DFT results

At the HSE06 + one-dimensional multiphonon theory level, interstitial iridium (Ir<sub>i</sub>) in monoclinic HfO<sub>2</sub> in #14 (net spin 1 μB at charge 0 and 0 μB at charge -1, in a metastable form at charge 0) (remark: one charge is never the lowest (negative U); such values missed their lab check badly, and real capture can be far faster) shows a direct multiphonon electron capture cross-section at 300 K, charge state 0 of 1.8e-18 cm², a direct multiphonon electron capture cross-section at 150 K, charge state 0 of 3.7e-19 cm², a direct multiphonon electron capture cross-section at 450 K, charge state 0 of 7.5e-18 cm², a direct multiphonon electron capture coefficient at 300 K for the defect in charge state 0 of 1.7e-11 cm³/s and a thermal activation energy of σ<sub>n</sub> near 300 K, electron capture at q = 0 of 0.08 eV.